Ce on W's site in 2H-WS2 (P63/mmc) (with the pure elements as reservoirs) was studied in r2SCAN+rVV10 with HSE06 band edges (remark: not checked against measurements), where its formation energy with Fermi level in mid gap equals 0.37 eV and its most stable charge with Fermi level in mid gap equals -1 e.
Tin incorporated on the silicon sublattice in sinoite (disilicon dinitride oxide) (each chemical potential set to the energy per atom of the pure element) was studied in r2SCAN with HSE06 band edges (remark: not converged with the cell's size; not checked against measurements), where its formation energy with Fermi level in mid gap equals 4.65 eV and its most stable charge with Fermi level in mid gap equals 0.00 e.
F on O's site in MgO (Fm-3m) (with the pure elements as reservoirs) was studied in HSE (remark: not checked against measurements), where its formation energy with Fermi level in mid gap equals -0.23 eV, its most stable charge with Fermi level in mid gap equals 1 e and its formation energy with Fermi level at valence band top (charge +1) equals -3.50 eV.
Within r2SCAN with HSE06 band edges, lanthanum incorporated on the boron sublattice in cubic boron arsenide (each chemical potential set to the energy per atom of the pure element) (remark: not converged with the cell's size; not checked against measurements) is found to have a formation energy with Fermi level in mid gap of 5.25 eV and a most stable charge with Fermi level in mid gap of 0.00 e.